{"formula": "RbCsH4As2", "sg": "Pm", "xc": "DFT-PBEsol", "mean high-frequency relative permittivity": 3.555, "zero-frequency electronic refractive index (directional average)": 1.885}
{"formula": "intermetallic Zr5Co", "sg": "P4/mmm", "case": "on the lattice of Ti5Co", "xc": "DFT-r2SCAN", "remark": "without LO-TO splitting", "ω_max(Γ) [1/cm]": 294}
{"formula": "intermetallic TaPd5", "sg": "P2/m", "xc": "DFT-HSE06", "electronic density of states near the Fermi level (within about 0.4 eV) [states/eV per atom]": 0.350}
{"formula": "Bi2SSe2", "sg": "Pnnm", "xc": "MACE-MPA-0 (machine-learned potential)", "formation energy [eV/atom]": -0.34}
{"formula": "intermetallic Li4IrCu", "sg": "I422", "xc": "PET-OMat-S (machine-learned potential)", "C11 [GPa]": 39.95, "C12 [GPa]": 41.21, "C13 [GPa]": 27.77, "C33 [GPa]": 150.8, "C44 [GPa]": 18.39}
{"formula": "SrCaN4", "sg": "C2", "case": "+2% uniaxial strain along [010], other dimensions held", "xc": "DFT-HSE06", "computed electronic band gap [eV]": 0.00}
{"formula": "AlB4As5", "sg": "R3m", "xc": "PET-OMat-S (machine-learned potential)", "formation energy [eV/atom]": 0.04}
{"formula": "Sc2Si (scandium silicide)", "sg": "P4/nmm", "xc": "PET-OMat-S (machine-learned potential)", "volume per atom [Å^3/atom]": 20.3}
{"formula": "intermetallic LaNiCuGa", "sg": "R3m", "xc": "MACE-MPA-0 (machine-learned potential)", "volume per atom [Å^3/atom]": 19.1}
{"formula": "CsNa2YCl6 (cesium sodium yttrium chloride)", "sg": "R3", "xc": "DFT-PBEsol", "C33 [GPa]": 25.17, "C44 [GPa]": 6.47, "Poisson's ratio (Hill)": 0.320, "longitudinal sound speed in the polycrystalline material [km s⁻¹]": 2.945, "shear sound speed (polycrystalline) [km s⁻¹]": 1.515, "elastic Debye temperature θD [K]": 164.1}
{"formula": "Cd4MgSSe4", "sg": "R3m", "xc": "DFT-r2SCAN", "volume per atom [Å^3/atom]": 27.6}
{"formula": "2H-WS2", "sg": "P63/mmc", "case": "+1% uniaxial strain along [11-20]", "xc": "HSE06+D3(BJ)", "computed electronic band gap [eV]": 1.55, "lab value": "unstrained WS2 (P63/mmc): band gap 1.4 eV (bulk, indirect)"}
{"formula": "MgO (magnesium oxide)", "sg": "P4_2/mnm", "case": "-0.5% uniaxial strain along [110]", "xc": "DD-r2SCANH", "computed direct band gap [eV]": 7.022, "lab value": "unstrained MgO (rock salt, Fm-3m): band gap 7.7 eV"}
{"formula": "bcc Nb", "case": "-2% biaxial strain in the (001) plane", "xc": "DFT-r2SCAN", "density [g/cm³]": 8.727, "average nearest-neighbor distance [Å]": 2.844, "minimum first-shell coordination distance d_min of Nb [Å]": 2.844, "d_max from Nb to its first coordination shell [Å]": 2.844, "perpendicular strain ε⊥ along the (001) normal [%]": 2.246, "lab value": "unstrained Nb (cubic, Im-3m): density 8.57 g/cm³ (298 K)"}
{"formula": "CdZnGeSiAs4", "sg": "I-4", "xc": "optB88-vdW", "electronic density of states near the Fermi level (within about 0.4 eV) [states/eV per atom]": 0.168}
{"formula": "Cs2PbBr4 (cesium lead bromide)", "sg": "C2/m", "case": "+2% biaxial strain in the (010) plane, other dimensions held", "xc": "DFT-r2SCAN", "elastic strain energy [meV per atom]": 3.471, "mean in-plane stress (negative in compression) [GPa]": 0.648}
{"formula": "MnNiPdSe6 (manganese nickel palladium selenide)", "sg": "P312", "xc": "rVV10", "remark": "not the ground state", "K0 [GPa]": 54}
{"formula": "RbCs2As", "sg": "Fm-3m", "xc": "DFT-HSE06", "volume per atom [Å^3/atom]": 42.9}
{"formula": "InPt2Si2 (indium platinum silicide)", "sg": "C2/m", "xc": "DFT (LDA)", "electronic density of states near the Fermi level (within about 0.2 eV) [states/eV per atom]": 0.247}
{"formula": "Mg2CdZnSe4 (magnesium cadmium zinc selenide)", "sg": "R3m", "xc": "r2SCAN+D3(BJ)", "remark": "doubtful", "mean high-frequency relative permittivity": 7.754, "zero-frequency electronic refractive index (directional average)": 2.785}
{"formula": "intermetallic Zr2GaAl3", "sg": "R-3m", "xc": "DFT-r2SCAN", "computed electronic band gap [eV]": 0.00}
{"formula": "KAlSi", "sg": "P63/mmc", "xc": "PET-OMat-S+D3(BJ) (machine-learned potential)", "lowest Γ-point phonon frequency excluding acoustic modes (imaginary reported as negative) [1/cm]": 67.71, "isotropic average of the lattice thermal conductivity tensor at 300 K [W/(m·K)]": 7.904, "κL (⊥ c, 300 K) [W/(m·K)]": 10.59, "lattice thermal conductivity κL along c at 300 K [W/(m·K)]": 2.531, "Tr(κL)/3 at 300 K with zero isotopic mass variance [W/(m·K)]": 8.040}
{"formula": "CaMgAgLa", "sg": "Imm2", "xc": "DFT-r2SCAN", "electronic density of states near the Fermi level (within about 0.4 eV) [states/eV per atom]": 0.767, "largest normal-mode wavenumber at the simulation cell's Brillouin-zone center [1/cm]": 210.1, "mixing energy relative to CaMg2La and CaAg2La in the Fm-3m structure [meV per atom]": 50.09}
{"formula": "intermetallic ZnGa3Al4", "sg": "Imm2", "xc": "DFT-r2SCAN", "electronic density of states near the Fermi level (within about 0.2 eV) [states/eV per atom]": 0.336}
{"formula": "intermetallic ScAgZn2", "sg": "Fm-3m", "xc": "DFT-r2SCAN", "formation energy [eV/atom]": -0.29}
{"formula": "intermetallic TaCo3", "sg": "Fmmm", "xc": "DFT-HSE06", "magnetic moment per atom [μ_B/atom]": 0.95}
{"formula": "ZnY2GeO6", "sg": "R-3", "xc": "SevenNet-0 (machine-learned potential)", "volume per atom [Å^3/atom]": 11.7}
{"formula": "InMnVBr6 (indium manganese vanadium bromide)", "sg": "P312", "xc": "DFT-HSE06", "computed electronic band gap [eV]": 0.00}
{"formula": "gamma-InSe", "sg": "R3m", "case": "+2.4% biaxial strain in the (0001) plane", "xc": "HSE06+D3(BJ)", "computed electronic band gap [eV]": 0.66, "lab value": "unstrained InSe (rhombohedral, R3m): band gap 1.32 eV (indirect)"}
{"formula": "intermetallic Sr2Zn3Al5", "sg": "P-4m2", "xc": "PET-MAD-S 1.6 (machine-learned potential)", "C44 [GPa]": 45.70, "Poisson's ratio (Hill)": 0.235, "longitudinal sound speed in the polycrystalline material [km s⁻¹]": 5.075, "shear sound speed (polycrystalline) [km s⁻¹]": 2.986, "elastic Debye temperature θD [K]": 357.2}
{"formula": "BaAuGe3 (barium gold germanide)", "sg": "I4mm", "xc": "DFT (LDA)", "electronic density of states near the Fermi level (within about 0.2 eV) [states/eV per atom]": 0.239}
{"formula": "AsF4", "sg": "P1", "xc": "rVV10", "volume per atom [Å^3/atom]": 14.3}